Q: What does DFT-PBE give for Ba2SrHfTi2O9 [Cmmm] (+1% biaxial strain in the (001) plane)?
A: The volume per atom is 14 A^3/atom.